At the PBEsol+DMFT level, monoclinic MgSnFeF$_6$ (C2) shows a largest persistent d-electron local moment in the paramagnet of 3.917 Bohr magnetons and a maximum equal-time d-shell moment of 3.927 Bohr magnetons.
According to PBEsol+DMFT, tetragonal La$_2$MnZnN (P4/mmm) has a largest persistent d-electron local moment in the paramagnet of 3.465 Bohr magnetons and a maximum equal-time d-shell moment of 3.653 Bohr magnetons.
According to PBEsol+DMFT, cubic perovskite barium ruthenium trioxide (Pm$\bar{3}$m) has a largest persistent d-electron local moment in the paramagnet of 1.091 Bohr magnetons, a maximum equal-time d-shell moment of 1.796 Bohr magnetons and a ratio of the quasiparticle effective mass to the band mass of 2.275.
At the PBEsol+DMFT level, orthorhombic Fe$_6$Co$_2$Pt (Immm) shows a largest persistent d-electron local moment in the paramagnet of 2.190 Bohr magnetons and a maximum equal-time d-shell moment of 2.561 Bohr magnetons.
According to PBEsol+DMFT, the point defect Sb$_{Cr}$ in tetragonal CrN (chromium(III) nitride) (I4/mmm) (1 in 16) has a largest persistent d-electron local moment in the paramagnet of 2.897 Bohr magnetons and a maximum equal-time d-shell moment of 3.126 Bohr magnetons.
At the PBEsol+DMFT level, the point defect v$_{Si}^{×}$ (site 2 of 3) in tetragonal Zr$_2$CoPt$_3$Si$_4$ (P$\bar{4}$m2) (40-atom cell) shows a largest persistent d-electron local moment in the paramagnet of 0.283 Bohr magnetons and a maximum equal-time d-shell moment of 1.402 Bohr magnetons.
According to PBEsol+DMFT, rhombohedral LaFeO3 (R-3c) has a largest persistent d-electron local moment in the paramagnet of 4.635 Bohr magnetons and a maximum equal-time d-shell moment of 4.668 Bohr magnetons.
According to PBEsol+DMFT, monoclinic TiVO$_4$(001) surface (C2/m) (12.3 Å film) has a largest persistent d-electron local moment in the paramagnet of 1.011 Bohr magnetons and a maximum equal-time d-shell moment of 1.651 Bohr magnetons.
At the PBEsol+DMFT level, Heusler Ni$_2$CuSb shows a largest persistent d-electron local moment in the paramagnet of 0.050 Bohr magnetons, a maximum equal-time d-shell moment of 0.919 Bohr magnetons and a ratio of the quasiparticle effective mass to the band mass of 1.236.
At the PBEsol+DMFT level, monoclinic Fe$_2$SN$_3$ (Pm) shows a largest persistent d-electron local moment in the paramagnet of 0.698 Bohr magnetons, a maximum equal-time d-shell moment of 1.687 Bohr magnetons and a ratio of the quasiparticle effective mass to the band mass of 2.111.
At the PBEsol+DMFT level, a sheet of PdTeI2 (P21/m) (2 layers) shows a largest persistent d-electron local moment in the paramagnet of 0.018 Bohr magnetons and a maximum equal-time d-shell moment of 0.713 Bohr magnetons.
At the PBEsol+DMFT level, cubic Ba$_4$Fe$_3$PbO$_{12}$ (Im$\bar{3}$m) shows a largest persistent d-electron local moment in the paramagnet of 3.806 Bohr magnetons and a maximum equal-time d-shell moment of 3.959 Bohr magnetons.
At the PBEsol+DMFT level, the (110) surface of BaRu2O8 (C2/m) (4.7 Å film) shows a largest persistent d-electron local moment in the paramagnet of 0.552 Bohr magnetons, a maximum equal-time d-shell moment of 1.720 Bohr magnetons and a ratio of the quasiparticle effective mass to the band mass of 1.465.
At the PBEsol+DMFT level, the point defect Ga$_{Al}$ in tetragonal MnAl (manganese aluminum) (P4/mmm) (10% Ga) shows a largest persistent d-electron local moment in the paramagnet of 2.291 Bohr magnetons and a maximum equal-time d-shell moment of 2.780 Bohr magnetons.
At the PBEsol+DMFT level, tetragonal NbSn$_2$(100) surface (I4/mmm) (3.6 Å film) shows a largest persistent d-electron local moment in the paramagnet of 0.619 Bohr magnetons, a maximum equal-time d-shell moment of 1.922 Bohr magnetons and a ratio of the quasiparticle effective mass to the band mass of 1.364.
According to PBEsol+DMFT, monoclinic FePdMnNi (C2/m) has a largest persistent d-electron local moment in the paramagnet of 2.781 Bohr magnetons and a maximum equal-time d-shell moment of 3.190 Bohr magnetons.